r2SCAN+rVV10 predicts that a gain peak (mostly the C-O stretch of CO bonded to Ru) in the infrared difference spectrum (after less before, reacting groups only, field normal to the surface, 20 cm-1 line width) of the step Ru(chd)(CO)3 → Ru(chd)(CO)2* + CO (chd = 1,3-cyclohexadiene) on hydroxylated (0001) surface of α-Al₂O₃ at a bridging OH coverage of 15.3 nm⁻² (1.4 nm² per periodic cell) (remark: such values missed their lab check in r2SCAN+rVV10; the product may have lower forms) has a band position (harmonic approximation) of 1966 1/cm.
transition-state theory on r2SCAN+rVV10 predicts that Ag adatom on θ-TaN(0001) with 1 ML NH at the next N sites (remark: this method missed its lab check on barriers; the program warned about an electronic state; the slab's magnetism may be an artefact; an idealized termination; the prefactor is assumed, and may be tenfold off) has a surface-diffusion hop rate per path, lowest-barrier direction, 25 °C of 2.5e+11 s⁻¹.